DFT results

According to rev-vdW-DF2, SiH3 on Mo(110) with 5.3 preadsorbed Cl atoms per nm² (1.12 nm² surface supercell) (remark: the layer rearranges into a higher form than its reference, and a lower one may exist) has a shortest bond from adsorbate Si to surface Mo of 2.46 Å, a shortest bond from adsorbate H to surface Mo of 1.81 Å and a longest Si-H bond length within the adsorbate of 1.82 Å. At the rev-vdW-DF2 level, SiCl2SiCl3 on Si-terminated Mo3Si(110) shows a shortest bond from adsorbate Si to surface Mo of 2.48 Å, a shortest bond from adsorbate Si to surface Si of 2.91 Å, a shortest bond from adsorbate Cl to surface Mo of 2.61 Å, a longest Cl-Si bond length within the adsorbate of 2.25 Å and a Si-Si bond length within the adsorbate of 2.40 Å. According to rev-vdW-DF2, surface-adsorbed cyclo-CH(SiCl)CHCHCHCH on Si-terminated, (10-11)-oriented hexagonal MoSi2 has a shortest bond from adsorbate Si to surface Mo of 2.45 Å, a shortest bond from adsorbate Si to surface Si of 2.46 Å, a shortest bond from adsorbate C to surface Si of 1.94 Å, a Cl-Si bond length within the adsorbate of 2.12 Å, a Si-C bond length within the adsorbate of 1.94 Å and a longest C-C bond length within the adsorbate of 1.56 Å. According to rev-vdW-DF2, SiBr2 on Si-terminated Mo5Si3(110) has a shortest bond from adsorbate Si to surface Mo of 2.50 Å and a Br-Si bond length within the adsorbate of 2.27 Å.